Calculated properties

Compound; Space group; Method; Formation energy [eV/atom]
PbSiCSn; P3m1, No. 156; PBE; 0.6